Computed values

## wurtzite InN (P63mc), As on N's site
HSE06 results
shortest As–In bond length, q = +1: 2.51 Å
As displacement from the ideal lattice site, charge state +1: 0.12 Å
shortest As–In bond length, q = 0: 2.47 Å
As displacement from the ideal lattice site, charge state 0: 0.09 Å